First-principles data

According to r2SCAN + SOC, Ba6PdSe5 (C2/m, No. 12) has a valence spin splitting of 0.00 meV, a valence spin splitting coefficient α of 0.00 eV Å, a conduction spin splitting of 0.00 meV and a conduction spin splitting coefficient α of 0.00 eV Å. At the r2SCAN + SOC level, Ba3Sc2O5S (P4/mmm) shows a valence spin splitting of 0.00 meV, a valence spin splitting coefficient α of 0.00 eV Å, a conduction spin splitting of 0.00 meV and a conduction spin splitting coefficient α of 0.00 eV Å. According to r2SCAN + SOC, TlLa(CO3)2 (C2/c) has a valence spin splitting of 0.00 meV, a valence spin splitting coefficient α of 0.00 eV Å, a conduction spin splitting of 0.00 meV and a conduction spin splitting coefficient α of 0.00 eV Å. At the r2SCAN + SOC level, Se2Sn (R-3m, No. 166) shows a valence spin splitting of 0.00 meV, a valence spin splitting coefficient α of 0.00 eV Å, a conduction spin splitting of 0.00 meV and a conduction spin splitting coefficient α of 0.00 eV Å. According to r2SCAN + SOC, paracostibite (CoSSb) has a valence spin splitting of 0.00 meV, a valence spin splitting coefficient α of 0.00 eV Å, a conduction spin splitting of 0.00 meV and a conduction spin splitting coefficient α of 0.00 eV Å. At the r2SCAN + SOC level, AsBr2NZn4 (I-4, No. 82) shows a valence spin splitting of 0.00 meV and a conduction spin splitting of 0.00 meV. According to r2SCAN + SOC, Ac2O7Pb2 (Fd-3m, No. 227) has a valence spin splitting of 0.00 meV, a valence spin splitting coefficient α of 0.00 eV Å, a conduction spin splitting of 0.00 meV and a conduction spin splitting coefficient α of 0.00 eV Å. According to r2SCAN + SOC, corundum-type Mg4Ta2O9 (P-3c1) has a valence spin splitting of 0.00 meV, a valence spin splitting coefficient α of 0.00 eV Å, a conduction spin splitting of 0.00 meV and a conduction spin splitting coefficient α of 0.00 eV Å. At the r2SCAN + SOC level, CaH8Mg2Ru (P-3m1, No. 164) shows a valence spin splitting of 0.00 meV, a valence spin splitting coefficient α of 0.00 eV Å, a conduction spin splitting of 0.00 meV and a conduction spin splitting coefficient α of 0.00 eV Å. At the r2SCAN + SOC level, Br6CsIn3Tl2 (C2/m, No. 12) shows a valence spin splitting of 0.00 meV, a valence spin splitting coefficient α of 0.00 eV Å, a conduction spin splitting of 0.00 meV and a conduction spin splitting coefficient α of 0.00 eV Å. According to r2SCAN + SOC, BiAlSe (P21/m) has a valence spin splitting of 0.00 meV, a valence spin splitting coefficient α of 0.00 eV Å, a conduction spin splitting of 0.00 meV and a conduction spin splitting coefficient α of 0.00 eV Å. According to r2SCAN + SOC, Ca2H6NaTc (Fm-3m, No. 225) has a valence spin splitting of 0.00 meV, a valence spin splitting coefficient α of 0.00 eV Å, a conduction spin splitting of 0.00 meV and a conduction spin splitting coefficient α of 0.00 eV Å. At the r2SCAN + SOC level, In3Na7Se8 (P-1, No. 2) shows a valence spin splitting of 0.00 meV, a valence spin splitting coefficient α of 0.00 eV Å, a conduction spin splitting of 0.00 meV and a conduction spin splitting coefficient α of 0.00 eV Å. At the r2SCAN + SOC level, C2H8CaN8O6 (C2/c) shows a valence spin splitting of 0.00 meV, a valence spin splitting coefficient α of 0.00 eV Å, a conduction spin splitting of 0.00 meV and a conduction spin splitting coefficient α of 0.00 eV Å. According to r2SCAN + SOC, GeMgO4Zn (P4_122, No. 91) has a valence spin splitting of 0.00 meV and a conduction spin splitting of 0.00 meV. At the r2SCAN + SOC level, GeSe4SnSr2 (P2/m, No. 10) shows a valence spin splitting of 0.00 meV, a valence spin splitting coefficient α of 0.00 eV Å, a conduction spin splitting of 0.00 meV and a conduction spin splitting coefficient α of 0.00 eV Å. At the r2SCAN + SOC level, Ag2Br6Cs2Sr (C2/m, No. 12) shows a valence spin splitting of 0.00 meV, a valence spin splitting coefficient α of 0.00 eV Å, a conduction spin splitting of 0.00 meV and a conduction spin splitting coefficient α of 0.00 eV Å. At the r2SCAN + SOC level, C13H14O3S (P-1, No. 2) shows a valence spin splitting of 0.00 meV, a valence spin splitting coefficient α of 0.00 eV Å, a conduction spin splitting of 0.00 meV and a conduction spin splitting coefficient α of 0.00 eV Å. According to r2SCAN + SOC, Sr3Ga2(SeO3)6 (R-3c) has a valence spin splitting of 0.00 meV, a valence spin splitting coefficient α of 0.00 eV Å, a conduction spin splitting of 0.00 meV and a conduction spin splitting coefficient α of 0.00 eV Å. According to r2SCAN + SOC, RbPaTiO5 (C2/c) has a valence spin splitting of 0.00 meV, a valence spin splitting coefficient α of 0.00 eV Å, a conduction spin splitting of 0.00 meV and a conduction spin splitting coefficient α of 0.00 eV Å. According to r2SCAN + SOC, As5Te7I (Cm) has a valence spin splitting of 24 meV and a conduction spin splitting of 12 meV. At the r2SCAN + SOC level, SrThN2 (R-3m) shows a valence spin splitting of 0.00 meV, a valence spin splitting coefficient α of 0.00 eV Å, a conduction spin splitting of 0.00 meV and a conduction spin splitting coefficient α of 0.00 eV Å. According to r2SCAN + SOC, CaHfO6W (P-31c, No. 163) has a valence spin splitting of 0.00 meV, a valence spin splitting coefficient α of 0.00 eV Å, a conduction spin splitting of 0.00 meV and a conduction spin splitting coefficient α of 0.00 eV Å. According to r2SCAN + SOC, CaCs2O7V2 (P2_1/c, No. 14) has a valence spin splitting of 0.00 meV, a valence spin splitting coefficient α of 0.00 eV Å, a conduction spin splitting of 0.00 meV and a conduction spin splitting coefficient α of 0.00 eV Å. According to r2SCAN + SOC, C4H7N5O (P-1, No. 2) has a valence spin splitting of 0.00 meV, a valence spin splitting coefficient α of 0.00 eV Å, a conduction spin splitting of 0.00 meV and a conduction spin splitting coefficient α of 0.00 eV Å. According to r2SCAN + SOC, Bi2MoO6 (Cmce, No. 64) has a valence spin splitting of 0.00 meV, a valence spin splitting coefficient α of 0.00 eV Å, a conduction spin splitting of 0.00 meV and a conduction spin splitting coefficient α of 0.00 eV Å. According to r2SCAN + SOC, Cl6K3La (P2_1/c, No. 14) has a valence spin splitting of 0.00 meV, a valence spin splitting coefficient α of 0.00 eV Å, a conduction spin splitting of 0.00 meV and a conduction spin splitting coefficient α of 0.00 eV Å. At the r2SCAN + SOC level, F3Na3O3W (R3, No. 146) shows a valence spin splitting of 5 meV and a conduction spin splitting of 0.00 meV. At the r2SCAN + SOC level, PbTe (Cmcm, No. 63) shows a valence spin splitting of 0.00 meV, a valence spin splitting coefficient α of 0.00 eV Å, a conduction spin splitting of 0.00 meV and a conduction spin splitting coefficient α of 0.00 eV Å. At the r2SCAN + SOC level, AsO4Tl3 (P6_3, No. 173) shows a valence spin splitting of 14 meV, a conduction spin splitting of 0.00 meV and a conduction spin splitting coefficient α of 0.09 eV Å. At the r2SCAN + SOC level, CsCuS3Zr (Cmcm, No. 63) shows a valence spin splitting of 0.00 meV, a valence spin splitting coefficient α of 0.00 eV Å, a conduction spin splitting of 0.00 meV and a conduction spin splitting coefficient α of 0.00 eV Å. According to r2SCAN + SOC, BaZr(AsO4)2 (C2/m) has a valence spin splitting of 0.00 meV, a valence spin splitting coefficient α of 0.00 eV Å, a conduction spin splitting of 0.00 meV and a conduction spin splitting coefficient α of 0.00 eV Å.